Simulation summary

compound, system, method, remark, adsorption energy (negative if bound) [eV]
SiH2Cl2 adsorbed on the Si-terminated (011) surface of MnP-type RhSi (axes b < a < c) with 8.8 Cl per nm² adsorbed beforehand, cell cross-section 1.58 nm^2, optB88-vdW//rev-vdW-DF2, the same calculation in rev-vdW-DF2 missed its lab check on clean surfaces, -0.44
AlI3 adsorbed on Al-terminated γ-TiAl(110) precovered with 3.7 CH3CH(CH3)O per nm², cell cross-section 1.37 nm^2, optB88-vdW//rev-vdW-DF2, "the same calculation in rev-vdW-DF2 missed its lab check on clean surfaces; the surface itself rearranges; the layer rearranges into a higher form than its reference, and a lower one may exist; it may split as it lands; the search may have missed a lower arrangement of the layer", -0.90
"WCl5 adsorbate on the (010) face of fluorinated β-Ga2O3, 2.9 terminal F/nm² and 8.7 bridging F/nm²", molecularly adsorbed at 0.73 per nm², HSE06-D3//r2SCAN+rVV10, "not checked against measurements; the surface is metastable, as it has a lower form; at best metastable, as a reacted form is lower in r2SCAN+rVV10; a bond of the surface opens", -2.27
CH3CH2I adsorbed on the (111) face of iridium with an existing adlayer of 1.9 EtCp/nm², cell cross-section 1.61 nm^2, r2SCAN+rVV10//rev-vdW-DF2, the same calculation in rev-vdW-DF2 missed its lab check on clean surfaces, -1.08